formula  symmetry  system  functional  remark  result
non-centrosymmetric orthorhombic Pca21 Hf0.5Zr0.5O2 with S on 1.56% of the anion positions  -  stress-free, one quasi-random Hf16Zr16O63S cell, single domain, axis 1 the long one and 3 along the polarization as counted from fluorite  DFT (r2SCAN)  not checked against measurements  stiffness matrix element C11 363 GPa; stiffness matrix element C22 387 GPa; stiffness matrix element C33 376 GPa; stiffness matrix element C23 126 GPa; stiffness matrix element C13 103 GPa; stiffness matrix element C12 142 GPa
orthorhombic TiSi2  Fddd, no. 70  random substitution of titanium by zirconium, 6.2 per 100 lattice sites, or 19% of the Ti sites, atoms at rest, averaged over directions  PBEsol + Kubo-Greenwood  the extrapolation to zero broadening is over 20% unsure; unreliable and perhaps mostly an artifact, as the method gives even the perfect crystal a sizable resistivity  residual resistivity ρ0 3.5 micro-ohm cm; residual electrical resistivity normalized by defect concentration 0.57 μΩ cm per % of sites
hydrolytic cleavage of the indium–phosphorus bond of the InP model compound In(OH)2(H2O)-PH2 by H3O⁺ in aqueous acid  -  6 further explicit waters, etchant at 1 mol/L, hydrolysis  r²SCAN-D4/SMD//B3LYP-D4  this method missed its lab check; no saddle was found, so a constrained structure stands in for it; includes the metal's uptake of water; the metal may hold too few waters  Gibbs free energy change ΔG on going from the separated reactants to the second TS (In–P scission) at 25 °C -13.9 kJ mol⁻¹
O-site N with added H close to the a-Al2O3/a-InGaZn4O7 interface  -  6.4 Å into the amorphous InGaZn4O7 from interface 1  TASK  one site in one model; the glass itself may hold the carrier; includes a wider rearrangement of the stack; an unsure charge correction; the same calculation in HSE06 missed its lab check  Fermi level above the amorphous InGaZn4O7 VBM at which charge states +6 and +5 have equal formation energy 0.40 eV; Fermi level above the amorphous InGaZn4O7 VBM at which charge states +6 and +3 have equal formation energy 0.16 eV
amorphous oxide with a metal composition of In:Ga:Zn = 2:3:1  -  O atom (bonded to 2 In and 1 Ga; 3.62 Å from the defect) at an O vacancy holding two H (charge 0; as two H on metals; the missing O was bonded to 1 In and 2 Ga; nearest metals In at 1.9 Å, Ga at 2.0 Å, Ga at 2.5 Å, Ga at 3.2 Å and Ga at 3.6 Å)  HSE06 on r²SCAN geometries  such values missed their lab check; a learned potential made the glass; includes a lasting rearrangement of the glass  C_Q (e²qQ/h) of ¹⁷O 6.04 MHz
bare (111)-oriented platinum surface  -  ordered monolayer of the phosphonic acid C10H6F17O3P (R-PO(OH)2 → RPO3* + H2, R = 1H,1H,2H,2H-perfluorodecyl), 2.5 molecules per nm², 1 per cell  r²SCAN+rVV10 on rev-vdW-DF2 geometries  this kind of calculation missed its lab check; such changes were mostly too negative  ΔWF upon coating 0.48 eV
hexagonal TaN  P-62m, no. 189  ε-phase structure  DFT (r2SCAN)  -  net Bader charge of Ta on the site with 3 N nearest neighbors 1.28 e; net Bader charge of N on the site with 5 Ta nearest neighbors -1.69 e; net Bader charge of Ta on the site with 6 N nearest neighbors 1.89 e
gas-phase silylation reaction Ta(N(CH3)2)5 + Si2H6 → Ta(N(CH3)2)4(SiH3) + SiH3N(CH3)2  -  -  transition-state theory with Eckart tunneling on ωB97M-V//ωB97X-D3(BJ)  not checked against measurements  base-10 logarithm of the limiting high-pressure rate constant k∞ in cm³ molecule⁻¹ s⁻¹ at 100 °C -31.2; base-10 logarithm of the limiting high-pressure rate constant k∞ in cm³ molecule⁻¹ s⁻¹ at 200 °C -28.3; base-10 logarithm of the limiting high-pressure rate constant k∞ in cm³ molecule⁻¹ s⁻¹ at 300 °C -26.3; base-10 logarithm of the limiting high-pressure rate constant k∞ in cm³ molecule⁻¹ s⁻¹ at 400 °C -24.9
4H-SiC  -  vacant C site adjacent to Sc on the Si site, 4H polytype, charge -2, spin 1/2, on the hexagonal site of C and the quasi-cubic site of Si, about Cs symmetry, nucleus: Si with 4 C at 1.88 to 1.89 Å, 5.15 Å from the atom with the most spin, mean of 2 alike  hybrid DFT (HSE06)  the isotropic part lacks core polarization  ²⁹Si A-tensor principal component of least magnitude -29.5 MHz; median-magnitude eigenvalue of A(²⁹Si) -30.3 MHz; largest-magnitude principal value of the ²⁹Si hyperfine tensor -40.0 MHz
bare (111)-oriented copper surface  -  F atom (bonded to Si; one of 3 alike) of intact adsorbed SiF3, coverage 1.14 per nm²  PBEsol ΔSCF on r²SCAN+rVV10 geometries  its lab check passed, but had no case like this  binding energy of the F 1s photoemission line (zero at the Fermi level, calibrated using one measured line) 685.45 eV
product complex of the gas-phase ligand exchange BHBr2 + BH3 → BH2Br + BH2Br  -  singlet  ωB97M-V//ωB97X-D3(BJ)  not checked against measurements  H(298 K) − ΣH(free reactants, 298 K) -101.2 kJ mol⁻¹
gaseous CoCp(NMe3)⁺  -  quartet, cation of: (cyclopentadienyl)(trimethylamine)cobalt  B2GP-PLYP-D3(BJ)//ωB97X-D3(BJ)  the doublet is spin-contaminated, so the true gap may differ much  change in electronic energy from quartet to doublet 0.66 eV